formula  symmetry  case  method  result
tetragonal Fe₄CoNi₁₅  P4/mmm, no. 123  under an applied pressure of 12 GPa  r²SCAN  average volume per atom 10.3 Å3/atom
cubic MoMnIrGe  F-43m, no. 216  -  LDA  magnetization M 0.53 μB/atom
orthorhombic SeOH₂  Pca2₁, no. 29  under an applied pressure of 6 GPa  r²SCAN+D3(BJ)  average volume per atom 9.8 Å3/atom
trigonal Rb₂PtC₆N₆  P-31m, no. 162  -  AM05  me* 3.59 m0
rhombohedral Hf₂TaSe₆  R-3, no. 148  +0.8% (0001) biaxial strain  HSE06+D3(BJ)  density of states within about 0.2 eV of the Fermi energy 0.332 states/eV per atom
orthorhombic GaAl₇As₈  Pmm2, no. 25  -  HSE06  calculated minimum direct band gap 2.099 eV; hole effective mass (harmonic mean over directions) 0.240 m0
orthorhombic ScZr₂Cu₃Al₃  Amm2, no. 38  -  PET-MAD-S 1.6 (machine-learned potential)  bulk modulus 110 GPa
orthorhombic Co₃PdPt₂  Amm2, no. 38  -  HISS  calculated band gap 0.00 eV
tetragonal Zn₃Lu₄Ga  P4/mmm, no. 123  -  PBEsol  reflectivity R(λ = 589 nm) 57.33 %; index of refraction n for 589 nm light 3.062; Im(ñ) at 589 nm 3.494; index of refraction n for 193 nm light 1.539; Im(ñ) at 193 nm 1.705
monoclinic Zr₂V₂Ge₃  C2/m, no. 12  -  r²SCAN  heat of formation -0.40 eV per atom
tetragonal Ta₂NiSi₂  P4/mbm, no. 127  -  PET-OMat-S (machine-learned potential)  single-crystal elastic constant C44 144.2 GPa; Poisson's ratio (Hill) 0.298; speed of sound (longitudinal, polycrystalline) 5.384 km s⁻¹; polycrystalline transverse sound velocity 2.888 km s⁻¹; θD^el 394.8 K
orthorhombic Sr₄SeTe₃  Cmmm, no. 65  lattice parameters set to Ca₄SeTe₃ values  PET-MAD-S 1.6 (machine-learned potential)  GH 31.97 GPa; modulus of elasticity (Hill average) 82.29 GPa; Poisson's ratio (Hill) 0.287; speed of sound (longitudinal, polycrystalline) 4.430 km s⁻¹; polycrystalline transverse sound velocity 2.422 km s⁻¹; θD^el 256.1 K
tetragonal Co₃Ga₂Al  I4/mmm, no. 139  ordering with I4/mmm symmetry, 56% of pairs unlike  r²SCAN  density of states within about 0.4 eV of the Fermi energy 0.549 states/eV per atom; ΔE relative to the P4/mmm configuration 0.706 meV/atom
tetragonal Ti₄CuRh  P4/mmm, no. 123  -  PBEsol  reflectivity R(λ = 589 nm) 64.52 %; index of refraction n for 589 nm light 3.430; Im(ñ) at 589 nm 4.364; index of refraction n for 193 nm light 0.968; Im(ñ) at 193 nm 2.432
tetragonal CuAgHgSnTe₄  I-4, no. 82  +0.75% (001) biaxial strain  r²SCAN  energy difference ΔE with respect to the unstrained lattice 0.731 meV/atom; mean in-plane normal stress in the tension-positive convention 0.541 GPa
cubic CaYCu₄  F-43m, no. 216  -  PBEsol  volumetric mass density 6.420 g/cm3; average nearest-neighbor distance 2.741 Å; cell parameter a 7.346 Å; average Ca-site bond length (16 nearest neighbors) 3.079 Å